Calculated properties

r2SCAN run on ordered PtCd0.5Zn0.5 (space group Pmmm) finished: electron-phonon coupling constant λ = 0.154, electron mean free path at 300 K = 35.10 nm
r2SCAN run on Cu2NiO4Si (space group P2/m), ε_[001] = -0.8%, uniaxial finished: maximum atom-resolved spin moment = 1.635 μB, E(ε) − E(0) = 0.574 meV atom⁻¹, uniaxial stress (tension positive) = -2.286 GPa
PBEsol run on InCuHfSe3 (space group Cmcm) (remark: without LO-TO splitting) finished: highest phonon wavenumber at q = 0 (without LO–TO splitting) = 215 cm-1
PBEsol run on AlGa2Ti (space group I-4m2) finished: density of states within about 0.2 eV of the Fermi energy = 0.368 states/eV per atom, average band velocity magnitude at EF = 5.418 10⁵ m/s, G_VRH = 86.68 GPa, VRH Young's modulus = 207.4 GPa, elastic modulus C11 = 206.9 GPa, elastic modulus C12 = 98.53 GPa
PET-OMat-S (machine-learned potential) run on Ir2In3 (space group P-3m1) finished: V/N = 19.9 Å3/atom
HSE06 run on MgZn3Se2Te2 (space group Pm) finished: theoretical minimum direct band gap = 1.845 eV
PET-OMat-S (machine-learned potential) run on ordered Cd0.2Zn0.8S0.2Se0.8 (space group R3m) (remark: without LO-TO splitting) finished: highest phonon wavenumber at q = 0 (without LO–TO splitting) = 299 cm-1
r2SCAN+SOC run on chalcopyrite zinc silicon arsenide finished: V/N = 21.5 Å3/atom
LDA run on Br3I (space group P-1), P = 2 GPa finished: lowest optical-branch frequency at the BZ center (negative for an imaginary mode) = 41.25 cm-1
EV93 run on cesium hexafluoroscandate (space group I4/m) finished: CBM effective mass = 0.50 m_e
PBEsol run on AgBa2FeO6 (space group Fm-3m) (remark: not the ground state) finished: lowest optical-branch frequency at the BZ center (negative for an imaginary mode) = 80.54 cm-1
r2SCAN run on Cl6SrTh (space group R-3), shear strain of +1.5% between the [11-20] and [0001] directions finished: E(ε) − E(0) = 0.254 meV atom⁻¹, shearing stress = 0.166 GPa
r2SCAN run on Ba2IrZnN (space group P4/mmm), +2% uniaxial strain along [110] finished: theoretical bandgap = 0.00 eV
rVV10 run on As2OSSe (space group P1) finished: lowest optical-branch frequency at the BZ center (negative for an imaginary mode) = 43.90 cm-1
AK13 run on ordered AlAs0.5Sb0.5 (space group Pmn21), P = 4.5 GPa finished: theoretical bandgap = 1.75 eV
PBEsol run on ordered BeS0.5Se0.5 (space group P-4m2), P = 1.5 GPa finished: theoretical bandgap = 2.25 eV
TASK run on K2CdPbO4 (space group I-42m) (remark: doubtful) finished: mh* (harmonic average over directions) = 2.958 m_e
TPSS run on Ca2GaPt2 (space group Immm) (remark: doubtful: it includes the strain energy of another functional's geometry) finished: heat of formation = -0.89 eV/atom
r2SCAN run on MoN4Zn3 (space group Pmn21), (001)-plane biaxial strain: -3% (remark: without LO-TO splitting) finished: highest phonon wavenumber at q = 0 (without LO–TO splitting) = 869 cm-1
HSE06+BSE run on CsKAg2O4 (space group C2), -3% biaxial strain in the (001) plane finished: Eb (lowest direct exciton) = 1.978 eV, lowest bright exciton energy = 1.737 eV
B3PW91 run on Be3O4Zn (space group I-42m) finished: theoretical minimum direct band gap = 6.596 eV
r2SCAN run on BiCsF6Rb2 (space group R3), (0001)-plane biaxial strain: +1% finished: theoretical minimum direct band gap = 5.312 eV
rVV10 run on In2Ga2TeS5 (space group Cm) finished: heat of formation = -0.64 eV/atom
GW (G₀W₀@r2SCAN) run on ordered Mg0.4Zn0.6S0.8Te0.2 (space group R3m) finished: theoretical bandgap = 1.71 eV
PBEsol run on CoNiZn2 (space group P4/mmm) (remark: without LO-TO splitting) finished: highest phonon wavenumber at q = 0 (without LO–TO splitting) = 292 cm-1
MN15-L run on AlCdPt2 (space group P4/mmm) (remark: doubtful) finished: average band velocity magnitude at EF = 7.071 10⁵ m/s
PET-MAD-S 1.6 (machine-learned potential) run on CaMgN2Rh2 (space group Fmmm) finished: vt (polycrystal) = 3.119 km/s, Debye temperature from elastic constants = 428.4 K
r2SCAN+rVV10 run on ordered AgAlS0.5Se1.5 (space group C2) (remark: doubtful) finished: mh* (harmonic average over directions) = 0.607 m_e
HISS run on TaAgPd (space group Ama2) finished: V/N = 16.2 Å3/atom
HSE06+D3(BJ) run on ordered NbZr0.5Ti0.5S2Se2 (space group C2/m) finished: heat of formation = -1.27 eV/atom
LDA run on Li3S2SbSe2 (space group Fmm2) finished: V/N = 22.1 Å3/atom
SG4 run on Zn3CdAl2P2N8 (space group P1) finished: V/N = 10.7 Å3/atom